First-principles data

Crystal, Case, Method, Remark, "ΔBE (Hf 4f, Fermi-referenced solid minus vacuum-referenced HfF4 gas) [eV]"
TiN(001)/monoclinic HfO2(010)/TiN(001) capacitor with excess oxygen (3.7 atoms/nm²), Hf atom (bonded to 5 O at 1.94 to 2.27 Å and 1 F at 2.20 Å; bonded to the added F; 3.0 Å into the monoclinic HfO2(010) from the electrode's outer plane) at F on O's site (2.0 Å into the monoclinic HfO2(010) from the electrode's outer plane) in a stack, PBEsol ΔSCF on r²SCAN geometries, "atoms' shifts narrowly missed their lab check; one small model of the interface; a final state screened by an electron from the metal, up to 1 eV under the poorly screened one; the oxide's binding energies are probably too high", -8.42
Hf0.5Zr0.5O2 (orthorhombic) between two W(001) contacts, Hf atom (bonded to 6 O at 2.07 to 2.21 Å and 1 W at 3.67 Å; 2.5 Å into the orthorhombic Hf0.5Zr0.5O2 from the electrode's outer plane that the polarization points towards) in a stack, PBEsol ΔSCF on r²SCAN geometries, "atoms' shifts narrowly missed their lab check; one small model of the interface; a final state screened by an electron from the metal, up to 1 eV under the poorly screened one; the oxide's binding energies are probably too high", -8.71
monoclinic HfO2(010) between Pt(111) electrodes, Hf atom (bonded to 4 O at 1.97 to 2.12 Å and 2 Pt at 2.67 to 3.29 Å; 2.7 Å into the monoclinic HfO2(010) from the electrode's outer plane) in a stack, PBEsol ΔSCF on r²SCAN geometries, atoms' shifts narrowly missed their lab check; one small model of the interface; the oxide's binding energies are probably too high, -9.08
m-HfO2(010) between two Mo(110) contacts (5.6 extra O/nm²), mean line of the regular Hf atoms 3 to 5.5 Å from the metal in the monoclinic HfO2(010) in a stack, LAK ΔSCF on r²SCAN geometries, one small model of the interface; the oxide's binding energies are probably too high, -8.21